formula	symmetry	case	method	mean atomic volume [Å³/atom]
AlBAs2	R3m, #160	+2.4% uniaxial strain along [1-100]	DFT-PBE	19.0
Ba4As3	I-43d	-1.5% uniaxial strain along [001]	PBE+D4	35.4
AlBPSb	R3m, #160	-	PBEsol+D3(BJ)	19.1
TiSi4C5	R3m, #160	-	SevenNet-0 (machine-learned potential)	10.9
ScMg2Se3F	P-6m2, #187	-1.5% biaxial strain in the (0001) plane	DFT-PBE	18.3
SnSi5	P3m1	-0.5% biaxial strain in the (0001) plane	GFN1-xTB (tight binding)	23.2
ordered Si0.25Ge0.75	P-4m2, #115	+2.4% biaxial strain in the (001) plane	GFN1-xTB (tight binding)	24.3
L10 AuAg	P4/mmm	+3% uniaxial strain along [100]	PBE+D3(BJ)	17.0